Computed values

DFT-PBEsol gives Sr2HgO2Cl2 (C2/m) (remark: without LO-TO splitting) a highest Γ-point phonon frequency of 603 cm-1.
rev-vdW-DF2 gives WSTe (R3m) (-0.5% (0001) biaxial strain) a volume per atom of 21.4 A^3/atom.
DFT-PBEsol predicts that Nb3Pt2 (I4/mmm) (remark: without LO-TO splitting) has a highest Γ-point phonon frequency of 242 cm-1.
N12-SX gives CaAlBiO (P6_3mc) a calculated minimum vertical band gap of 1.600 eV.
DFT-PBEsol gives MnSTe (F-43m) (remark: without LO-TO splitting) a highest Γ-point phonon frequency of 479 cm-1.
vdW-DF2 gives LuZnNO (P4/mmm) a mean density of states in a window of roughly ±0.2 eV centred on EF of 0.018 states/eV per atom.
PET-OMAD-S (machine-learned potential) predicts that ScGe2TaO6 (Amm2) (remark: without LO-TO splitting) has a highest Γ-point phonon frequency of 743 cm-1.
PET-OMat-S (machine-learned potential) gives Ga4Al2N5Sb (P3m1) a volume per atom of 14.2 A^3/atom.
hybrid DFT (HSE06) predicts that LiInSSe (I2_12_12_1) has a calculated Eg of 2.93 eV.
HISS gives Nb3Co (Fm-3m) (remark: without LO-TO splitting) a highest Γ-point phonon frequency of 260 cm-1.
r²SCAN+rVV10 gives Co3IrNi (Cm) a calculated Eg of 0.00 eV.
hybrid DFT (HSE06) gives Hf2NbRh6Zn3 (Immm) a mean density of states in a window of roughly ±0.4 eV centred on EF of 0.307 states/eV per atom.